Computed values

At the r2SCANh level, ordered In0.5Al0.5P in Pmn2_1 shows a formation energy of -0.57 eV/atom.